First-principles data

orthorhombic CdB₄Sn [Pmmm, orthorhombic], aluminum incorporated on the cadmium sublattice, 1 in 4
functional: r2SCAN meta-GGA
density of states within about 0.4 eV of the Fermi energy: 0.253 states/eV per atom

CoPtNi [P3m1], Cu substituting for Ni, 11.1% Cu
functional: DFT (PBE)
density of states within about 0.4 eV of the Fermi energy: 1.139 states/eV per atom
spin polarisation in the vicinity of the Fermi level: -66.76 %
total spin moment per cell: 23.9 Bohr magnetons
largest local magnetic moment (spin contribution): 1.823 Bohr magnetons

trigonal WSiC₂ [P3m1, trigonal], neutral silicon-on-carbon antisite defect (next to 4 Si), 32-atom cell
functional: PW91
density of states within about 0.4 eV of the Fermi energy: 0.315 states/eV per atom

hexagonal CuAl₅Ir [P-6m2, hexagonal]
functional: DFT (PBEsol)
density of states within about 0.4 eV of the Fermi energy: 0.405 states/eV per atom

TaMoSe4 [P-6m2], I substituting for Se (next to 3 Mo), 1 in 16
functional: PBE+D3(BJ)
remark: doubtful: the average over energy may be far from the value at the Fermi level itself, and can even change the other way
density of states within about 0.4 eV of the Fermi energy: 0.397 states/eV per atom

monoclinic Au₄Ti [C2/m, monoclinic], manganese incorporated on the titanium sublattice, 1 in 6
functional: DFT (PBE)
density of states within about 0.4 eV of the Fermi energy: 0.437 states/eV per atom
spin polarisation in the vicinity of the Fermi level: 6.02 %
total spin moment per cell: 4.731 Bohr magnetons
largest local magnetic moment (spin contribution): 4.138 Bohr magnetons

orthorhombic V₂TiHfO₈ [Cmm2, orthorhombic]
functional: DFT (PBEsol)
density of states within about 0.4 eV of the Fermi energy: 0.368 states/eV per atom
spin polarisation in the vicinity of the Fermi level: 89.74 %
largest local magnetic moment (spin contribution): 1.011 Bohr magnetons

trigonal WNbS₂Se₂ [P3m1, trigonal], neutral sulfur-on-tungsten antisite defect, 24-atom cell
functional: GFN1-xTB (tight binding)
density of states within about 0.4 eV of the Fermi energy: 0.694 states/eV per atom

ZrSnSe4 [P2/m], Bi substituting for Se (next to 2 Sn and 1 Zr), 1 in 16
functional: DFT-LDA
density of states within about 0.4 eV of the Fermi energy: 0.300 states/eV per atom

delta-WN [P-6m2]
functional: DFT (PBE)
density of states within about 0.4 eV of the Fermi energy: 0.520 states/eV per atom

cubic Zn₁₃Sr [Fm-3c, cubic], neutral zinc monovacancy (12-fold site), 28-atom cell
functional: DFT (PBE)
density of states within about 0.4 eV of the Fermi energy: 0.186 states/eV per atom

trigonal Al₂Nb₃TiC₂ [P3m1, trigonal], boron incorporated on the carbon sublattice (next to 6 Nb), 1 in 8
functional: DFT-LDA
density of states within about 0.4 eV of the Fermi energy: 0.352 states/eV per atom